Crystal & Symmetry & Functional & Result \\
\hline
AgF$_{12}$V$_2$ & P$\bar{1}$ & r2SCAN+rVV10 & average Bader volume of Ag 14.8 Å³; average Bader volume of V 5.8 Å³; average Bader volume of F 13.8 Å³ \\
Ni$_{13}$V$_2$ & P$\bar{1}$ & r²SCAN & average Bader volume of V 9.0 Å³; average Bader volume of Ni 10.9 Å³ \\
Br1 Na1 O2 Se1 & P21/m & r²SCAN & average Bader volume of Na 9.1 Å³; average Bader volume of Se 13.6 Å³; average Bader volume of Br 38.5 Å³; average Bader volume of O 15.0 Å³ \\
Hg$_7$Rb$_2$ & P$\bar{3}$m1 & r²SCAN & average Bader volume of Rb 28.2 Å³; average Bader volume of Hg 32.3 Å³ \\
FeGe$_2$Hf & P4/nmm & r²SCAN & average Bader volume of Hf 14.0 Å³; average Bader volume of Fe 12.6 Å³; average Bader volume of Ge 19.2 Å³ \\
Hf$_2$PtV$_3$ & R$\bar{3}$m & r²SCAN & average Bader volume of Hf 15.1 Å³; average Bader volume of V 14.2 Å³; average Bader volume of Pt 24.8 Å³ \\
Fe$_2$Pd$_6$Pt & P2$_1$/c & r²SCAN & average Bader volume of Fe 10.3 Å³; average Bader volume of Pd 15.7 Å³; average Bader volume of Pt 17.8 Å³ \\
CuC10N4H4S4Cl2 & P-1 & r2SCAN+rVV10 & average Bader volume of Cu 11.0 Å³; average Bader volume of C 9.3 Å³; average Bader volume of N 13.7 Å³; average Bader volume of H 6.2 Å³; average Bader volume of S 21.9 Å³; average Bader volume of Cl 28.6 Å³ \\
Rh8AuB5 & C2/m & r²SCAN & average Bader volume of Rh 14.5 Å³; average Bader volume of Au 19.3 Å³; average Bader volume of B 6.2 Å³ \\
AuGa$_2$La$_8$ & C2/m & r²SCAN & average Bader volume of La 30.1 Å³; average Bader volume of Au 36.0 Å³; average Bader volume of Ga 33.7 Å³ \\
Al$_2$Ni$_3$Ti & P4/mmm & r²SCAN & average Bader volume of Ti 10.3 Å³; average Bader volume of Ni 17.3 Å³; average Bader volume of Al 5.7 Å³ \\
Cl$_8$Mn$_2$Rb$_3$ & C2/m & r2SCAN+U+rVV10 & average Bader volume of Rb 28.5 Å³; average Bader volume of Mn 12.7 Å³; average Bader volume of Cl 34.4 Å³ \\
GeN$_2$Ti$_4$ & Cmcm & r²SCAN & average Bader volume of Ti 10.0 Å³; average Bader volume of Ge 22.4 Å³; average Bader volume of N 11.9 Å³ \\
Ca$_6$PtSr$_2$ & Fm$\bar{3}$m & r²SCAN & average Bader volume of Sr 36.3 Å³; average Bader volume of Ca 39.4 Å³; average Bader volume of Pt 66.7 Å³ \\
AcMgPtZn$_2$ & Imm2 & r²SCAN & average Bader volume of Ac 25.6 Å³; average Bader volume of Mg 7.1 Å³; average Bader volume of Pt 30.7 Å³; average Bader volume of Zn 22.2 Å³ \\
chromium diboride & P6$_3$/mmc & r²SCAN & average Bader volume of Cr 8.4 Å³; average Bader volume of B 7.4 Å³ \\